DFT results

| crystal | symmetry | method | result |
|---|---|---|---|
| Cr2Mn4Ga3N3 | C2/c, monoclinic | r²SCAN | mean Bader atomic volume of chromium 10.1 Å³; mean Bader atomic volume of manganese 10.3 Å³; mean Bader atomic volume of gallium 17.3 Å³; mean Bader atomic volume of nitrogen 10.3 Å³ |
| ScHfZr6 | Amm2 | r²SCAN | bulk modulus 92 GPa |